Computed values

FeBeZn2Si2O8 [R3] by r2SCAN+U => density 3.92 g/cm³, energy above competing phases 17 meV/atom